First-principles data

tetragonal Y2MnSe4 (I41/amd, No. 141), S dopant on a Se site, sublattice concentration 1/16 by HSEsol → calculated widest gap near the Fermi level 1.532 eV, calculated gap between filled and empty levels 1.532 eV, net spin moment of the cell 20 μB, largest spin moment on one atom 4.555 μB
trigonal ZrNbCGe (P-3m1, No. 164) by r2SCAN+rVV10 (remark: doubtful: it includes the strain energy of another functional's geometry) → formation energy -0.79 eV per atom
cubic Sc2CrH6 (Fm-3m, No. 225), Mo dopant on a Cr site, sublattice concentration 1/4 by PET-OMat-S (machine-learned potential) → substitution energy 0.55 eV
Mg2NbRh4In (P4/mmm), Ge substituting for In, 1 in 4 by DFT (PBEsol) → substitution energy -0.09 eV
In4GaP2As3 (C2), (100) surface, 18.7 Å film by DFT (r2SCAN) → ionization energy 4.74 eV
Co2Ni2Cu3 (R-3m), (10-11) surface, 8.5 Å film by DFT (r2SCAN) → mean distance to the nearest neighbour 2.437 Å, distance between the film's outermost nuclei 7.884 Å, shortest distance between two atoms 2.371 Å
monoclinic Mg2CdSn3O6 (Cm, No. 8), neutral Mg vacancy (site 2 of 2), supercell of 48 atoms by rVV10 → calculated widest gap near the Fermi level 1.277 eV, calculated gap between filled and empty levels 0.000 eV
ζ′-Au5Sn, Y dopant on an Au site (next to 10 Au and 2 Sn), sublattice concentration 1/20 by optB86b-vdW (remark: doubtful: it includes the strain energy of another functional's geometry) → substitution energy -2.31 eV
rhombohedral KTbS2 (R-3m, No. 166), Sr dopant on a Tb site, sublattice concentration 1/7 by DFT (PBEsol) → net spin moment of the cell 37 μB, largest spin moment on one atom 5.941 μB
rhombohedral Zr3TaS8 (R-3m, No. 166), atomically thin sheet, 1 monolayer by BEEF-vdW → work function 5.53 eV
hexagonal RbZnP (P63/mmc, No. 194), (11-20) face, 6.1 Å slab by r2SCAN+D4 → calculated band gap 1.41 eV
trigonal HgSb2 (P-3m1, No. 164) by r2SCAN+rVV10 → density of states within about 0.4 eV of the Fermi level 0.319 states/eV per atom